First-principles data

Crystal, Space group, Method, Result
trigonal BiLaO₂Te, P3m1, r2SCAN+D4, mass density 7.75 g/cm3; E_compound − E_competing phases 152 meV/atom
Ca12Ni3Ga4, R3, r²SCAN, mass density 2.88 g/cm3; E_compound − E_competing phases 103 meV/atom; cohesive energy Ec 2.85 eV/atom
orthorhombic Sn₂BiS₂Br₃, Cmc2₁, r2SCAN+rVV10, mass density 5.45 g/cm3; cohesive energy Ec 3.18 eV/atom
Y6FeSb2, Pmm2, r²SCAN, mass density 5.57 g/cm3; E_compound − E_competing phases 16 meV/atom; cohesive energy Ec 4.47 eV/atom